First-principles data

DD-PBE0 on HSE06 geometries predicts that C on N's site in wurtzite AlN (space group P63mc) (charge +2, spin 1/2, about Cs symmetry, nucleus: Al with 3 N at 1.84 to 1.89 Å and 1 C at 2.30 Å, 2.3 Å from the atom with the most spin, mean of 2 alike) (remark: this charge is never the stable one; the ground state is unsure; the isotropic part lacks core polarization) has a ²⁷Al isotropic hyperfine coupling constant of 25.5 MHz and a ²⁷Al anisotropic hyperfine constant b (A∥ = a + 2b) of 8.32 MHz.